DFT results

DFT-PBEsol gives Ta2NbC3 (P-3m1) a theoretical band gap of 0.0 eV.
HSE06@PBE gives ordered Ge0.25Si0.75O2 (C2) ((001) in-plane biaxial strain of -1.6%) a theoretical band gap of 6.8 eV.